crystal, symmetry, system, measured, method, remark, room-temperature resistivity [uOhm cm]
TiHfSi₂, Pmc2₁, -, -, DFT (r2SCAN), -, 21.7
PtRh₂, P3̄m1, on the lattice of PtPd2, -, DFT (r2SCAN), -, 10.4
AgCuAl₂, Pmm2, -, -, DFT (r2SCAN), -, 7.7
TaNbCN, P-6m2, -, -, DFT (r2SCAN), -, 33.6
Ti₄AuInN₂, P6̄m2, -, -, DFT (r2SCAN), -, 39.1
Ti₂VC₃, Immm, -, -, DFT (PBEsol), -, 23.5
Sc3AlC, P63/mmc, on the lattice of Sc3AlO, -, DFT (PBEsol), doubtful, 49.1
W₃Mo, Pmm2, -, -, DFT (r2SCAN), -, 14.2
TiPdIrAu, I4̄m2, -, -, DFT (r2SCAN), -, 16.8
TaHfSi, Fmmm, -, -, DFT (r2SCAN), -, 28.0
WRu, R3, -, -, DFT (PBEsol), doubtful, 293.8
CuZnGe, F4̄3m, -, -, DFT (r2SCAN), -, 8.0
ZrIr₂Ni, P4/mmm, -, -, DFT (r2SCAN), -, 12.6
Ti₃Mo₅, Cmmm, -, -, DFT (PBEsol), -, 21.3
Ti₄AgAl₃, I4/mmm, -, -, DFT (r2SCAN), -, 30.4
Au₆Cu, P4/mmm, -, -, DFT (r2SCAN), -, 6.3
Ba₃Ca, I4/mmm, on the lattice of Ba3Sr, -, DFT (PBEsol), doubtful, 111.5
molybdenum, -, -, "resistivity = 5.2 μΩ cm (bcc, 273 K)", DFT (r2SCAN), -, 5.4
Ni₂GaAl, P4/mmm, -, -, DFT (PBEsol), -, 7.7
CaPdZnGa, R3m, -, -, DFT (r2SCAN), -, 29.0
ZrWNb2, Fm-3m, on the lattice of ZrWMo2, -, DFT (r2SCAN), -, 19.7
YMgB₄, P6/mmm, 1 + 1 superlattice, -, DFT (PBEsol), -, 31.6
Zr₂CSn, R3̄m, on the lattice of Ti2CSn, -, DFT (r2SCAN), -, 13.0
Cu2AgZn, Pm, -, -, DFT (PBEsol), -, 4.0